In incorporated at one Si lattice site in the surface plane of NiSi(111) with mixed Ni–Si termination, axes b < a < c by rev-vdW-DF2 => height of In relative to the top atomic plane of the clean surface 0.61 Å, off-center displacement of In 0.67 Å, nearest In–Ni separation 2.68 Å, nearest In–Si separation 2.93 Å, atoms-in-molecules (AIM) charge of indium 0.38 e, maximum displacement of the host atoms 0.10 Å
one In atom filling a single Si vacancy 0.6 Å beneath the Co/Si-terminated (100) facet of CoSi, In relaxes off the site by rev-vdW-DF2 => height of In relative to the top atomic plane of the clean surface 0.72 Å, off-center displacement of In 1.37 Å, nearest In–Co separation 2.41 Å, nearest In–Si separation 2.78 Å, atoms-in-molecules (AIM) charge of indium 0.38 e, maximum displacement of the host atoms 0.19 Å
In in place of one Rh atom in the top plane of the Rh(111) surface by rev-vdW-DF2 => height of In relative to the top atomic plane of the clean surface 0.51 Å, off-center displacement of In 0.51 Å, nearest In–Rh separation 2.78 Å, atoms-in-molecules (AIM) charge of indium 0.56 e, maximum displacement of the host atoms 0.04 Å
Si-terminated NbSi2(10-12) slab with In substituted at one Si site 4.1 Å below the surface by rev-vdW-DF2 => height of In relative to the top atomic plane of the clean surface -4.05 Å, off-center displacement of In 0.10 Å, nearest In–Si separation 2.67 Å, nearest In–Nb separation 2.75 Å, atoms-in-molecules (AIM) charge of indium -0.02 e, maximum displacement of the host atoms 0.24 Å
single In-for-Mo substitution 3.1 Å under the terminating Si plane of tetragonal MoSi2(112) by rev-vdW-DF2 (remark: metastable, as a structure with a displaced host atom lies lower) => height of In relative to the top atomic plane of the clean surface -2.72 Å, off-center displacement of In 0.36 Å, nearest In–Si separation 2.75 Å, nearest In–Mo separation 2.99 Å, atoms-in-molecules (AIM) charge of indium 0.40 e, maximum displacement of the host atoms 1.09 Å
substitutional In atom in the topmost atomic layer of the stepped Ir(211) surface by rev-vdW-DF2 => height of In relative to the top atomic plane of the clean surface 0.45 Å, off-center displacement of In 0.47 Å, nearest In–Ir separation 2.84 Å, atoms-in-molecules (AIM) charge of indium 0.60 e, maximum displacement of the host atoms 0.07 Å
one In atom replacing one Al atom 2.3 Å under the Al-terminated (001) face of theta-phase CuAl2 by rev-vdW-DF2 => height of In relative to the top atomic plane of the clean surface -2.29 Å, off-center displacement of In 0.08 Å, nearest In–Cu separation 2.65 Å, nearest In–Al separation 2.76 Å, atoms-in-molecules (AIM) charge of indium -0.20 e, maximum displacement of the host atoms 0.15 Å
indium substituted for one silicon atom 2.6 Å beneath the silicon-terminated (011) surface of RhSi with the MnP-type structure, axes b < a < c by rev-vdW-DF2 => height of In relative to the top atomic plane of the clean surface -2.33 Å, off-center displacement of In 0.24 Å, nearest In–Rh separation 2.60 Å, nearest In–Si separation 2.84 Å, atoms-in-molecules (AIM) charge of indium 0.68 e, maximum displacement of the host atoms 0.51 Å